With r2SCAN+rVV10, we obtain for Al$_2$MgO$_6$Zr [P-3m1, no. 164] an enthalpy of formation of -3.20 eV atom⁻¹. With r2SCAN+D3(BJ)-ATM, we obtain for Y2H2O2SeS [Pm] (remark: doubtful: it includes the strain energy of another functional's geometry) an enthalpy of formation of -2.20 eV atom⁻¹. With r2SCAN+SOC, we obtain for ZrNb2Al2 [P4/mbm] an enthalpy of formation of -0.37 eV atom⁻¹. With HSE06 hybrid DFT, we obtain for LaNi$_2$P$_2$ [I4/mmm, no. 139] an enthalpy of formation of -1.10 eV atom⁻¹. Calculations on CNP$_2$Ti$_4$ [P-3m1, no. 164] with mBEEF yield an enthalpy of formation of -1.27 eV atom⁻¹. Calculations on half-Heusler GePdZr with SevenNet-0+D3(BJ) (machine-learned potential) yield an enthalpy of formation of -0.75 eV atom⁻¹. With mBEEF, we obtain for FrNbS$_2$Se$_2$Tl$_2$ [Fmm2, no. 42] an enthalpy of formation of -0.91 eV atom⁻¹. With PBEsol+D3, we obtain for AlB$_2$GaN$_4$ [Amm2, no. 38] (remark: doubtful: it includes the strain energy of another functional's geometry) an enthalpy of formation of -0.87 eV atom⁻¹. Calculations on MoSi$_4$TiZr$_2$ [Pm, no. 6] with DFT-LDA (remark: doubtful: it includes the strain energy of another functional's geometry) yield an enthalpy of formation of -0.74 eV atom⁻¹. With r2SCAN+SOC, we obtain for V6CN5 [Amm2] an enthalpy of formation of -1.03 eV atom⁻¹. With DFT (PBEsol), we obtain for ReFe2In [Fm-3m] an enthalpy of formation of 0.35 eV atom⁻¹. Calculations on Ag$_3$P [Pmmn, no. 59] with DFT (PBEsol) yield an enthalpy of formation of 0.15 eV atom⁻¹. With HSE06 hybrid DFT, we obtain for Lu$_2$MgOY [P4/mmm, no. 123] (remark: doubtful: it includes the strain energy of another functional's geometry) an enthalpy of formation of -1.18 eV atom⁻¹. Calculations on BaSb [P-62m, no. 189] with r2SCAN meta-GGA yield an enthalpy of formation of -1.23 eV atom⁻¹. With DFT (PBEsol), we obtain for AgCu$_3$Ni [Cm, no. 8] an enthalpy of formation of 0.10 eV atom⁻¹. With HSE06 hybrid DFT, we obtain for AgF$_6$S [Fm-3m, no. 225] an enthalpy of formation of -1.34 eV atom⁻¹. Calculations on CdHg$_4$Se$_3$Te$_2$ [Imm2, no. 44] with optB88-vdW yield an enthalpy of formation of -0.26 eV atom⁻¹. With r2SCAN meta-GGA, we obtain for Li4TiSnO6 [C2/m] an enthalpy of formation of -2.43 eV atom⁻¹. Calculations on SSe$_3$Te$_2$Zr$_3$ [P3m1, no. 156] with r2SCAN meta-GGA (remark: doubtful: it includes the strain energy of another functional's geometry) yield an enthalpy of formation of -1.44 eV atom⁻¹. With DFT (PBEsol), we obtain for ordered AlSb$_{0.6}$As$_{0.4}$ [Cm, no. 8] an enthalpy of formation of -0.23 eV atom⁻¹. Calculations on CaAl3Au4 [P4/mmm] with r2SCAN meta-GGA yield an enthalpy of formation of -0.41 eV atom⁻¹. Calculations on RhTaZr$_2$ [P4/mmm, no. 123] with rev-vdW-DF2 yield an enthalpy of formation of -0.39 eV atom⁻¹. Calculations on Al$_2$GeO$_5$ [Cmcm, no. 63] with DFT-LDA (remark: doubtful: it includes the strain energy of another functional's geometry) yield an enthalpy of formation of -2.81 eV atom⁻¹. Calculations on CdZr$_4$ [I4/mmm, no. 139] with MACE-MPA-0 (machine-learned potential) yield an enthalpy of formation of -0.06 eV atom⁻¹.